{"compound": "amorphous Al2O3 with 7.2 OH/nm²", "system": "reaction MoF6 → MoF5* + F* at a full inhibitor layer of ethanol (bound by EtOH + OH* → C2H5O* + H2O; 5.4 per nm²), less one molecule per cell,, surface cell area 1.11 nm²", "method": "optB88-vdW//r2SCAN+rVV10", "remark": "not checked against measurements; one patch of a glass that a learned potential made; the inhibitors move aside, over an unknown barrier; the slab has a lower form", "inhibitor-induced shift in transition-state energy (inhibited minus uninhibited surface, each at its best site) [eV]": 1.15}